Calculated properties

compound  symmetry  system  method  remark  result
bare W(110)  -  F atom (bonded to 3 W of the surface) of reacted CF2 (split into CF (on W) and F (on W)), coverage 0.88 per nm²  RPBE ΔSCF on r2SCAN+rVV10 geometries  not checked against measurements; other products may be lower  core-level F 1s binding-energy shift (relative to F bonded to C in gaseous CF2, after adding the adsorbate-free surface's work function) -5.82 eV
monoclinic HfO2  P21/c, #14  Ba_Hf–F_i, charge -1, on the O site with 3 Hf at 2.04 to 2.14 Å, atom: F with 3 Hf at 2.15 to 2.67 Å, 6 O at 2.26 to 2.75 Å and 1 Ba at 2.42 Å, part of the defect  r2SCAN ΔSCF  such values missed their lab check, which had only other elements  core-level F 1s binding-energy shift (relative to F on O's site at charge +1) -1.20 eV; initial-state part of the F 1s shift (relative to F on O's site at charge +1) -1.12 eV; final-state (screening) part of the F 1s shift (relative to F on O's site at charge +1) -0.08 eV
gaseous tetrafluoroethylene (C2F4)  -  F atom (bonded to C; one of 4 alike), isolated molecule  CCSD(T) with a fixed core hole on r2SCAN+rVV10 geometries  -  core-level F 1s binding-energy shift (relative to F bonded to H in gaseous HF) 0.69 eV
Ru(0001) fully covered with fcc-site H  -  F atom (bonded to Ru of the surface; F-surface Ru 2.10 Å) of reacted ClF3 (split into ClF2 (on Ru) and F (on Ru)), coverage 0.99 per nm²  RPBE ΔSCF on r2SCAN+rVV10 geometries  not checked against measurements; other products may be lower  core-level F 1s binding-energy shift (relative to F bonded to Cl in gaseous ClF3, a mean over 3 such atoms, after adding the adsorbate-free surface's work function) -5.62 eV
clean TiN(100)  -  F atom (bonded to Ti of the surface; one of 3 alike) of reacted ClF3 (split into Cl (on Ti) and 3 × F (on Ti)), coverage 0.86 per nm²  RPBE ΔSCF on r2SCAN+rVV10 geometries  not checked against measurements; other products may be lower  core-level F 1s binding-energy shift (relative to F bonded to Cl in gaseous ClF3, a mean over 3 such atoms, after adding the adsorbate-free surface's work function) -6.50 eV
bare rutile SnO2(110)  -  F atom (bonded to Sn of the surface) of reacted MoF6 (split into F5Mo (on O and Sn) and F (on Sn)), coverage 0.78 per nm²  r2SCAN ΔSCF on r2SCAN+rVV10 geometries  not checked against measurements; other products may be lower  core-level F 1s binding-energy shift (relative to F bonded to Mo in gaseous MoF6) -3.41 eV; initial-state part of the F 1s shift (relative to F bonded to Mo in gaseous MoF6) -2.60 eV; final-state (screening) part of the F 1s shift (relative to F bonded to Mo in gaseous MoF6) -0.81 eV
clean In0.5Ga0.5As(110)  -  F atom (bonded to Ga of the surface) of reacted SF6 (split into F3S (with no bond to the surface), F (on In), F (on As) and F (on Ga)), coverage 0.69 per nm²  r2SCAN ΔSCF on r2SCAN+rVV10 geometries  not checked against measurements; the alloy is an ordered stand-in; other products may be lower  core-level F 1s binding-energy shift (relative to F bonded to S in gaseous SF6) -5.89 eV; initial-state part of the F 1s shift (relative to F bonded to S in gaseous SF6) -2.71 eV; final-state (screening) part of the F 1s shift (relative to F bonded to S in gaseous SF6) -3.18 eV
clean (10-10) surface of wurtzite ZnO  -  F atom (in ClF2; bonded to Cl) of reacted ClF3 (split into ClF2 (on O and Zn) and F (on Zn)), coverage 0.75 per nm²  r2SCAN ΔSCF on r2SCAN+rVV10 geometries  not checked against measurements; other products may be lower; less sure, as electrons probably drifted into a level that the hole pulls down  core-level F 1s binding-energy shift (relative to F bonded to Cl in gaseous ClF3, a mean over 3 such atoms) -2.86 eV; final-state (screening) part of the F 1s shift (relative to F bonded to Cl in gaseous ClF3, a mean over 3 such atoms) -2.50 eV
amorphous Al2O3 bearing 7.2 OH groups per square nanometer  -  F atom (in F5W; bonded to W) of the adsorbed product of the step O-H* + WF6 → O-WF5* + HF, coverage 0.90 per nm²  HSE06 ΔSCF on r2SCAN+rVV10 geometries  not checked against measurements; one small patch, and a learned potential made the glass; the surface is metastable, as it has a lower form; the product may have lower forms; less sure, as electrons probably drifted into a level that the hole pulls down  core-level F 1s binding-energy shift (relative to F bonded to W in gaseous WF6) -3.04 eV
Si(100)-(2×1) with every dimer capped by one NH2 and one H, the NH2 groups aligned on one side of the row  -  F atom (in CHF2; bonded to C; accepting an H bond from N; one of 2 alike) of reacted CF2 (turned into CHF2 (with H from the slab, on N)), coverage 0.85 per nm²  r2SCAN ΔSCF on r2SCAN+rVV10 geometries  not checked against measurements; other products may be lower  core-level F 1s binding-energy shift (relative to F bonded to C in gaseous CF2) -4.45 eV; initial-state part of the F 1s shift (relative to F bonded to C in gaseous CF2) -2.42 eV; final-state (screening) part of the F 1s shift (relative to F bonded to C in gaseous CF2) -2.03 eV
clean C54-TiSi2(001)  -  F atom (bonded to C; one of 7 alike) of intact adsorbed octafluorocyclobutane, coverage 0.64 per nm²  r2SCAN ΔSCF on r2SCAN+rVV10 geometries  not checked against measurements; the thin slab distorts; the surface is metastable, as it has a lower form; at best metastable, as a reacted form is lower; a charge-transfer final state, so the main line may lie higher  core-level F 1s binding-energy shift (relative to F bonded to C in gaseous C4F8, after adding the adsorbate-free surface's work function) -1.98 eV; final-state (screening) part of the F 1s shift (relative to F bonded to C in gaseous C4F8, after adding the adsorbate-free surface's work function) -2.26 eV
hydroxylated β-Ga2O3(010) (5.8 terminal OH/nm², 5.8 bridging OH/nm²)  -  F atom (in F5W; bonded to W) of the adsorbed product of the step O-H* + WF6 → O-WF5* + HF, coverage 0.73 per nm²  HSE06 ΔSCF on r2SCAN+rVV10 geometries  not checked against measurements; the product may have lower forms; less sure, as electrons probably drifted into a level that the hole pulls down  core-level F 1s binding-energy shift (relative to F bonded to W in gaseous WF6) -3.31 eV
bare Pt(111) surface  -  F atom (bonded to Pt of the surface) of the adsorbed product of the step MoF6 → MoF5* + F*, coverage 0.94 per nm²  RPBE ΔSCF on r2SCAN+rVV10 geometries  not checked against measurements; the program warned about the relaxation's electronic state; the product may have lower forms  core-level F 1s binding-energy shift (relative to F bonded to Mo in gaseous MoF6, after adding the adsorbate-free surface's work function) -5.96 eV
GaAs(110), with one OH on each top Ga and one H on each top As  -  F atom (in F5W; bonded to W; F-W 1.87 Å) of the adsorbed product of the step O-H* + WF6 → O-WF5* + HF, coverage 0.74 per nm²  PBEsol ΔSCF on r2SCAN+rVV10 geometries  not checked against measurements; the surface is metastable, as it has a lower form; the product may have lower forms; less sure, as electrons probably drifted into a level that the hole pulls down  core-level F 1s binding-energy shift (relative to F bonded to W in gaseous WF6) -3.66 eV
rocksalt MgO  -  F_O–Na_Mg, charge 0, atom: F with 5 Mg at 2.09 to 2.22 Å and 1 Na at 2.22 Å, part of the defect  PBEsol ΔSCF on r2SCAN geometries  such values missed their lab check, which had only other elements  core-level F 1s binding-energy shift (relative to F on O's site at charge +1) -0.58 eV
a-Si3N4 with 4.3 NH2 sites and 4.3 NH sites per nm² of surface  -  F atom (bonded to Cl; accepting an H bond from N; one of 3 alike) of intact adsorbed ClF3, coverage 0.86 per nm²  HSE06 ΔSCF on r2SCAN+rVV10 geometries  not checked against measurements; one small patch, and a learned potential made the glass; the surface is metastable, as it has a lower form; at best metastable, as a reacted form is lower; less sure, as electrons probably drifted into a level that the hole pulls down  core-level F 1s binding-energy shift (relative to F bonded to Cl in gaseous ClF3, a mean over 3 such atoms) -4.87 eV
CaF2  Fm-3m  La on Ca's site next to a vacancy of F, charge 0, atom: F with 3 Ca at 2.39 Å and 1 La at 2.42 Å, 2.4 Å from the defect  HSE06 ΔSCF on r2SCAN geometries  such values missed their lab check, which had only other elements  core-level F 1s binding-energy shift (relative to the perfect crystal) 0.27 eV
distorted form of the adsorbate-free c-TaN(100) surface  -  F atom (bonded to Si, and to Ta of the surface; one of 3 alike) of intact adsorbed SiF4, coverage 0.65 per nm²  PBEsol ΔSCF on r2SCAN+rVV10 geometries  not checked against measurements; the thin slab distorts; the surface is metastable, as it has a lower form; partly dissociated, with a bond stretched by over 18%; the slab is probably too thin, so it may be 0.4 eV off  core-level F 1s binding-energy shift (relative to F bonded to Si in gaseous SiF4, after adding the adsorbate-free surface's work function) -5.25 eV